First-principles data

Y2Ir3PtSi4 [C222], point defect As_Si (site 3 of 3), 1/12 substitution by r2SCAN+SOC (remark: doubtful: it includes the strain energy of another functional's geometry) -> substitution energy 0.82 eV
TaNb2WS8 [R3m], point defect Se_S (site 5 of 8), 1/24 substitution by r2SCAN+D3(BJ) -> substitution energy 0.56 eV
TiZn [P4/mmm], point defect Ta_Ti, 1/16 substitution by PET-OMat-S (machine-learned potential) -> substitution energy 0.43 eV
Pt2Si3 [P63/mmc], Ga substituting for Si (6-fold site), 1 in 24 by r2SCAN meta-GGA -> substitution energy -0.67 eV
TaRuCoZn [F-43m], point defect Fe_Ru, 1/8 substitution by DFT-LDA (remark: doubtful: it includes the strain energy of another functional's geometry) -> substitution energy 0.16 eV
fcc iron, point defect Ge_Fe, 1/27 substitution by HSE06 hybrid DFT (remark: doubtful: it includes the strain energy of another functional's geometry) -> substitution energy -0.31 eV
CaCu3S3 [R-3], Ba substituting for Ca, 1 in 8 by HSE06 hybrid DFT -> substitution energy 0.43 eV
gold [Im-3m], point defect Nb_Au, 1/32 substitution by r2SCAN meta-GGA -> substitution energy 0.17 eV
Zr2WTiTe8 [P-1], point defect Ta_Zr, 1/6 substitution by optB88-vdW (remark: doubtful: it includes the strain energy of another functional's geometry) -> substitution energy 1.65 eV
Ge2Sb4Se3Te5 [Cm], point defect P_Se (next to 3 Sb), 1/9 substitution by PET-OMAD-S (machine-learned potential) (remark: doubtful: it includes the strain energy of another functional's geometry) -> substitution energy 0.71 eV
Cs2MgCdP2 [P-4m2], Sb substituting for Cd, 1 in 8 by SOGGA -> substitution energy 1.81 eV
Ge7Si5C4 [P1], point defect B_C (site 1 of 4), 1/8 substitution by r2SCAN meta-GGA -> substitution energy -1.48 eV
zeta-Cu10Sn3 [P63/m], point defect Li_Cu (site 1 of 4), 1/20 substitution by GGA-PBEsol -> substitution energy -0.73 eV
HfZr2TiSe8 [P3m1], point defect Sc_Zr (site 1 of 2), 1/8 substitution by PET-OMAD-S+D3(BJ) (machine-learned potential) -> substitution energy -0.03 eV
ZrMo2ReS8 [Pmm2], point defect In_Mo (site 2 of 2), 1/4 substitution by r2SCAN meta-GGA (remark: doubtful: it includes the strain energy of another functional's geometry) -> substitution energy 3.00 eV
Ag5Cu [Amm2], point defect Li_Cu, 1/6 substitution by vdW-DF3-opt2 -> substitution energy -0.89 eV
Rh3Te8 [R-3], point defect Se_Te (4-fold site), 1/24 substitution by PET-OMAD-S (machine-learned potential) -> substitution energy 0.14 eV
Pt3S2Se2Te2 [P3m1], point defect As_S (site 2 of 2), 1/8 substitution by r2SCAN+D3(BJ) -> substitution energy -0.08 eV
Y2MnIr4Si3 [P-4m2], Sc substituting for Y, 1 in 8 by PET-OMat-S (machine-learned potential) (remark: not the ground state) -> substitution energy 0.55 eV
TiMo2S3Se3 [Cm], point defect Bi_S (next to 1 Mo and 2 Ti), 1/9 substitution by HSE06+D3(BJ) (remark: doubtful: it includes the strain energy of another functional's geometry) -> substitution energy 2.30 eV
Ga8PAs7 [P2], In substituting for Ga (site 3 of 4), 1 in 16 by r2SCAN+D4 -> substitution energy 0.31 eV
Nb2CSb [R-3m], point defect Sn_Sb, 1/13 substitution by optB88-vdW (remark: doubtful: it includes the strain energy of another functional's geometry) -> substitution energy 0.13 eV
HfCo2Al5 [I4/mmm], point defect Au_Co, 1/8 substitution by GGA-PBEsol -> substitution energy 0.73 eV
BaLa2Se3 [P-3m1], point defect S_Se (next to 3 Ba and 3 La), 1/12 substitution by SevenNet-0 (machine-learned potential) -> substitution energy -0.11 eV
calcium titanate-type magnesium aluminate, point defect Ni_Al, 1/20 substitution by DFT-LDA (remark: doubtful: it includes the strain energy of another functional's geometry) -> substitution energy 6.14 eV
HfMoSb4 [Cm], point defect Bi_Sb (next to 3 Hf and 2 Mo), 1/32 substitution by r2SCAN+SOC (remark: doubtful: it includes the strain energy of another functional's geometry) -> substitution energy 0.64 eV
In6NPAs4 [C2], point defect Fe_In (site 3 of 3), 1/24 substitution by r2SCAN+rVV10 (remark: doubtful: it includes the strain energy of another functional's geometry) -> substitution energy 1.14 eV
Ba2MgPd4In3 [C222], point defect Sr_Ba, 1/6 substitution by GGA-PBEsol -> substitution energy -0.03 eV
FeCo2NiB4 [Pm], point defect Ga_B (site 3 of 4), 1/16 substitution by BLYP (remark: doubtful: it includes the strain energy of another functional's geometry) -> substitution energy 2.77 eV
IrCoGe4 [P4/mmm], point defect Pt_Ir, 1/4 substitution by r2SCAN meta-GGA -> substitution energy -0.40 eV
zinc-blende ZnS, substitutional B impurity at the Zn site, 1 of 27 replaced by GGA-PBEsol (remark: doubtful) -> substitution energy 3.23 eV
Pb3SnSSe3 [Pmm2], point defect P_Se (site 2 of 3), 1/12 substitution by r2SCAN meta-GGA (remark: doubtful: the cells may differ in a second way, such as a distortion that only some of them made, so their differences needn't come from the stated change) -> substitution energy 1.42 eV